Computed values

Task: estimate the PBE result for Pd2TeSe3 (P21) (-1% uniaxial strain along [001]).
Answer: D(E) averaged from about 0.4 eV below to about 0.4 eV above EF 0.562 states/eV per atom